First-principles data

With DFT-r2SCAN, we obtain for Au5Ge3F [P1] a volume of 18.9 Å³/atom.

Calculations on Ba8Ca4Ru4Sb13 [P-1] with DFT-r2SCAN yield a net moment of 0.00 μB/atom.

With DFT-r2SCAN, we obtain for hexagonal MgPtMoO6 [P6322] a calculated least direct gap of 1.58 eV.

With DFT-r2SCAN, we obtain for double perovskite Ba2ZnMoO6 a volume of 13.3 Å³/atom.